crystal & symmetry & functional & formation energy per atom [eV atom⁻¹] \\
\hline
C$_{6}$H$_{4}$N$_{3}$Cl & P-1, No. 2 & r2SCAN+rVV10 & 0.04 \\
KZn3(CO3)4 & R32 & r2SCAN meta-GGA & -1.52 \\
LaAu$_{2}$Ga & P6$_{3}$/mmc, No. 194 & r2SCAN meta-GGA & -0.71 \\
NaLa$_{5}$S$_{8}$ & I-4, No. 82 & r2SCAN meta-GGA & -2.41 \\